When the neutral zinc vacancy in PtCu$_6$Zn (space group P4/mmm, #123) (32-site supercell) is calculated with HSE, the average DOS within approximately ±0.4 eV of the Fermi level is 0.214 states/eV per atom. When antimony substituting for silicon in Ag$_2$ZnSiTe$_4$ (space group I$\bar{4}$, #82) (20% Sb doping) is calculated with r²SCAN+rVV10, the net spin magnetisation per cell is 0.991 μB and the maximum site-projected spin moment is 0.113 μB.